Computed values

CF<sub>2</sub> on bare C-type (bixbyite) In<sub>2</sub>O<sub>3</sub>(111), non-dissociative adsorption, θ = 0.56 nm⁻² / r²SCAN+rVV10 (remark: electrons probably enter the slab's conduction band, so it's sensitive to the cell and method; a lower structure may have been missed; a bond of the surface opens) / Q<sub>Bader</sub>(adsorbate), net 0.98 e / vacuum-level change caused by the adsorbate -0.20 eV